Simulation summary

CdTl<sub>2</sub>SiTe<sub>4</sub> [I-42m] by PBEsol => density 7.26 g/cm³ [experiment: density = 7.075 g/cm³ (tetragonal, X-ray density)]
ZnO2 [Pa-3] by r²SCAN => density 5.59 g/cm³, decomposition energy (negative if stable) 213 meV atom⁻¹, cohesive energy of the solid 3.27 eV/atom [experiment: density = 5.5 g/cm³ (298 K)]